Calculated properties

crystal	symmetry	method	B_0 [GPa]
RuNiAgAl	F-43m	DFT-PBE	166
Zn₇S₄Se₃	R3m	Stillinger-Weber (force field)	83